Simulation summary

r2SCAN predicts that La2Cu4Ga3Al (P-4m2) has an energy of formation of -0.47 eV per atom.

r2SCAN predicts that Cu2MnGeS4 (I-42m, No. 121) has an energy of formation of -0.60 eV per atom.

r2SCAN gives Mg8In2Sn (C2/m, No. 12) an energy of formation of -0.09 eV per atom.

r2SCAN+rVV10 predicts that Tl2Ag2TiSe4 (C222) has an energy of formation of -0.65 eV per atom.